Simulation summary

Crystal; System; Theory; Remark; Energy stored in the relaxed damage [eV]
BN; B knock-on, hexagonal BN structure, bonded to 3 N, 192-atom cell at 0 K, at r2SCAN+rVV10's lattice, kicked about 3° off [0001], 88° from pointing at a bonded neighbour, on a line that passes 0.2 Å from the N atom 3.2 Å ahead, one trajectory after a recoil of 39.1 eV; HSE06 on r2SCAN geometries; not checked against measurements; 9.41